Simulation summary

Crystal & Space group & Case & Method & Theoretical band gap in the cell [eV] \\
\hline
monoclinic GaAl$_{2}$Te$_{3}$ & C2/m & light: sun, lifetime: 1, gap: HSE06, bands: semilocal & HSE06, with r2SCAN's spin-orbit correction & 2.11 \\